HSEsol predicts that TaNbCo6Al4 (space group I4/mmm) (-1.5% biaxial strain in the (001) plane) has a density of states within about 0.4 eV of the Fermi level of 0.310 states/eV per atom, an energy relative to the unstrained cell of 7.635 meV/atom and a mean in-plane stress, positive in tension of -7.085 GPa.